Calculated properties

With HSE06 with spin–orbit coupling, we obtain for hexagonal Na3Sb an undoped electrical conductivity over relaxation time along the a axis at 600 K of 0.00099 ×10¹⁸ per Ω m s, an undoped electrical conductivity over relaxation time along the a axis at 900 K of 0.030 ×10¹⁸ per Ω m s, an intrinsic c-axis conductivity normalised by the relaxation time τ at 600 K of 0.00094 ×10¹⁸ per Ω m s and an intrinsic c-axis conductivity normalised by the relaxation time τ at 900 K of 0.030 ×10¹⁸ per Ω m s. With r2SCAN with spin–orbit coupling, we obtain for fibrous red phosphorus (P) an intrinsic σ/τ along the most conductive axis at 900 K of 0.00015 ×10¹⁸ per Ω m s, a σ/τ (no doping, second principal direction, T = 900 K) of 0.00011 ×10¹⁸ per Ω m s and a relaxation-time-normalized conductivity at 900 K (undoped, third-highest principal value) of 5.6e-05 ×10¹⁸ per Ω m s.